an isolated pair of neutral Br and Rb atoms, lowest electronic state found, classical scattering by the repulsive part of the potential, by centre-of-mass energy by scalar-relativistic ωB97M-V (remark: not checked against measurements) -> momentum-transfer cross section (at 100 eV) 4.95 Å², momentum-transfer cross section (at 300 eV) 2.91 Å², momentum-transfer cross section (at 1000 eV) 1.50 Å², momentum-transfer cross section (at 3000 eV) 0.788 Å²
single gas-phase pair of neutral As and Ta atoms, lowest-energy state found, classical scattering from the repulsive branch, as a function of c.m. collision energy by scalar-relativistic PBE0 (remark: not checked against measurements) -> momentum-transfer cross section (at 100 eV) 4.68 Å², momentum-transfer cross section (at 300 eV) 2.99 Å², momentum-transfer cross section (at 1000 eV) 1.68 Å², momentum-transfer cross section (at 3000 eV) 0.947 Å²